First-principles data

Au₃AgO₆ (space group P1) / r2SCAN / ΔEf -0.13 eV per atom